DFT results

At the DFT (PBEsol) level, the neutral nitrogen interstitial in rutile-type RuO$_2$ (calculated in a cell of 24 atoms) shows a displacement d$_{max}$ of the most displaced host atom of 0.983 Å.